DFT results

Si, Zn–vacancy pair (ZnSi–VSi), charge -1, spin 1/2, about Cs symmetry, nucleus: Si with 3 Si at 2.36 to 2.41 Å and 1 Zn at 2.76 Å, 3.62 Å from the atom with the most spin, mean of 2 alike | DD-PBE0 on HSE06 geometries | integrated spin magnetization in the atom's Voronoi volume 0.048 electrons